Calculations on SrB₂O₆H₄ in C2/c, monoclinic with r²SCAN yield a B quadrupolar coupling magnitude of 0.372 MHz and a highest B NQR frequency of 0.209 MHz. With r²SCAN, we obtain for PdNiTa in Cmcm, orthorhombic an atomic volume of 14 Å^3/atom. Calculations on GaCoFeTa in F4̄3m, cubic with r²SCAN yield a mean Bader charge on tantalum atoms of 1.03 e, a mean Bader charge on iron atoms of -0.46 e, a mean Bader charge on cobalt atoms of -0.57 e and a mean Bader charge on gallium atoms of 0.00 e. Calculations on SnCaS₃ in Pnma, orthorhombic with r²SCAN yield a first-neighbor distance r(Sn–S) of 2.46 Å and a first-neighbor distance r(Ca–S) of 2.94 Å. Calculations on Tb₂Cs₃Br₉ in R3̄c, rhombohedral with r²SCAN+rVV10 yield a mean Bader charge on cesium atoms of 0.87 e, a mean Bader charge on terbium atoms of 1.99 e and a mean Bader charge on bromine atoms of -0.73 e. Calculations on C₁₆H₁₂Mn₃N₂O₁₆ in P1̄, triclinic with r²SCAN+rVV10 yield a spacing between the uppermost valence band and the next one of like spin of 0.22 eV. Calculations on CrInZnSe₄ in Imma, orthorhombic with HSE yield a calculated E_g (direct) of 1.74 eV. With r²SCAN, we obtain for Sn₂Rh₂Ba in P4/nmm, tetragonal a mean Bader charge on barium atoms of 1.27 e, a mean Bader charge on rhodium atoms of -0.88 e and a mean Bader charge on tin atoms of 0.24 e. With r²SCAN, we obtain for Zn₅AgY₆ in Cmmm, orthorhombic an atomic volume of 23 Å^3/atom. Calculations on Pt₄Pd₅ in I4/mmm, tetragonal with r²SCAN (remark: elastically unstable) yield an elastic modulus c11 of 201 GPa, an elastic modulus c12 of 232 GPa, an elastic modulus c13 of 182 GPa, an elastic modulus c33 of 353 GPa, an elastic modulus c44 of 84.0 GPa and an elastic modulus c66 of 131 GPa. Calculations on RhIrCu in P4/nmm with r²SCAN yield an average interband ε₂ between 800 and 2500 nm of 79. Calculations on NiFe₅Ta₆ in Immm, orthorhombic with r²SCAN yield an atomic volume of 14 Å^3/atom. With r²SCAN, we obtain for Cs₂Mg(SO₄)₂·6H₂O in P2₁/c, monoclinic an elastic modulus c11 of 40.2 GPa, an elastic modulus c12 of 18.7 GPa, an elastic modulus c13 of 23.0 GPa, an elastic modulus c22 of 44.2 GPa, an elastic modulus c23 of 14.9 GPa and an elastic modulus c33 of 41.9 GPa. With HSE, we obtain for AlV₂Nb in P4/mmm, tetragonal a calculated bandgap energy of 0.0 eV. With r²SCAN shifted to the HSE06 gap, we obtain for K2Sb2(SO4)F6 in P21/c a photon energy at which the direct absorption coefficient reaches 1 μm⁻¹ of 5.82 eV, a calculated optical absorption onset relative to E_g of 0.00 eV, a photon energy at which the direct absorption coefficient reaches 10 μm⁻¹ of 6.07 eV, a direct contribution to the absorption coefficient at 589 nm of 0.00 per μm and an ideal solar conversion efficiency of a 0.5 micron thick PV cell without phonon-assisted absorption of 0.0 %. Calculations on TiAl₂SrO₆ in C2/c, monoclinic with HSE yield a calculated bandgap energy of 5.8 eV. Calculations on Sn₄Ir₂Rh in C2/m, monoclinic with r²SCAN yield a first-neighbor distance r(Ir–Sn) of 2.59 Å and a first-neighbor distance r(Rh–Sn) of 2.64 Å. Calculations on hcp Os with r²SCAN yield an avg. Bader vol. (Os) of 14.0 Å^3. Calculations on ZnLa₃Ge₂ in Pnma, orthorhombic with r²SCAN yield an avg. Bader vol. (La) of 26.4 Å^3, an avg. Bader vol. (Zn) of 20.9 Å^3 and an avg. Bader vol. (Ge) of 31.9 Å^3. Calculations on ordered Hf₀.₅Ti₀.₅As in P3̄m1, trigonal with r²SCAN yield a first-neighbor distance r(Ti–As) of 2.62 Å and a first-neighbor distance r(Hf–As) of 2.71 Å. Calculations on TiCaN₂ in P4/nmm, tetragonal with r²SCAN (remark: elastically unstable) yield an elastic modulus c11 of 168 GPa, an elastic modulus c12 of 191 GPa, an elastic modulus c13 of 88.3 GPa, an elastic modulus c33 of 218 GPa, an elastic modulus c44 of 63.1 GPa and an elastic modulus c66 of 125 GPa. Calculations on ZnZr₂Y in Immm, orthorhombic with r²SCAN yield a principal component of the electric field gradient at the yttrium site of -7.06 ×10²¹ V/m², a (V_xx − V_yy)/V_zz at the Y site of 0.84, a principal component of the electric field gradient at the zirconium site of -5.83 ×10²¹ V/m², a (V_xx − V_yy)/V_zz at the Zr site of 0.98, a Zr quadrupolar coupling magnitude of 24.8 MHz and a highest Zr NQR frequency of 6.59 MHz. Calculations on PbCsF₅ in Imma, orthorhombic with r²SCAN yield an electron mass parallel to the a-axis of 0.77 mₑ, an electron effective mass along c of 1.1 mₑ and an electron effective mass m_e* along the b direction of 1.2 mₑ. Calculations on AlBa₂O₃F in P4/nmm, tetragonal with r²SCAN shifted to the HSE06 gap yield a photon energy at which the direct absorption coefficient reaches 1 μm⁻¹ of 5.41 eV, a calculated optical absorption onset relative to E_g of 0.95 eV, a photon energy at which the direct absorption coefficient reaches 10 μm⁻¹ of 6.13 eV, a direct contribution to the absorption coefficient at 589 nm of 0.00 per μm and an ideal solar conversion efficiency of a 0.5 micron thick PV cell without phonon-assisted absorption of 0.0 %. With r²SCAN, we obtain for NiScC in P4₂/mmc, tetragonal (remark: metallic, and in good metals electrons carry most of the heat) a Pugh's ductility index (B/G) of 2.10, a longitudinal sound velocity v_L of 7.32 km s⁻¹, a shear wave velocity of 3.95 km s⁻¹, a Debye velocity of 4.41 km s⁻¹, a θ_Debye of 558 K and a lower limit of lattice thermal conductivity of 1.5 W m⁻¹ K⁻¹. Calculations on 4Ha-NbSe₂ with r²SCAN+rVV10 yield an ε_2^inter(0.5 eV) of 0.10, an ε_2^inter(0.75 eV) of 0.27, an ε_2^inter(1 eV) of 4.9, an ε_2^inter(1.25 eV) of 4.2, an ε_2^inter(1.5 eV) of 8.5 and an ε_2^inter(2 eV) of 5.6. With r²SCAN+rVV10, we obtain for 2H-NbTe₂ a λ at the reflectance dip of 480 nm and a reflectance at the dip of 34 %. With r²SCAN, we obtain for Al₄Au₈Sr in I4/mmm, tetragonal a first-neighbor distance r(Au–Al) of 2.69 Å and a first-neighbor distance r(Sr–Au) of 3.03 Å. With r²SCAN+U, we obtain for CaCr4(PO4)4 in P1 an electron density-of-states effective mass of 5.7 mₑ, a 300 K effective density of conduction-band states N_C of 3.4e+20 per cm³, an energy of the next same-spin conduction band above the lowest conduction band of 0.52 eV, an absolute energy difference between the majority- and minority-spin conduction band edges of 0.35 eV, a hole effective mass m_p* of 9.7 mₑ and a valence-band density-of-states effective mass of 6.5 mₑ. With r²SCAN+rVV10, we obtain for BiYTe₃ in P2₁/m, monoclinic an elastic modulus c11 of 44.2 GPa, an elastic modulus c12 of 16.1 GPa, an elastic modulus c13 of 17.4 GPa, an elastic modulus c22 of 61.9 GPa, an elastic modulus c23 of 18.0 GPa and an elastic modulus c33 of 46.6 GPa. With r²SCAN, we obtain for LaPdCuAs2 in I-4m2 an average interband ε₂ between 800 and 2500 nm of 30. Calculations on Al₃Ba₂Ge in Pmm2, orthorhombic with r²SCAN yield a principal component of the electric field gradient at the germanium site of 1.83 ×10²¹ V/m², a (V_xx − V_yy)/V_zz at the Ge site of 0.31, a Ge quadrupolar coupling magnitude of 8.65 MHz and a highest Ge NQR frequency of 1.43 MHz.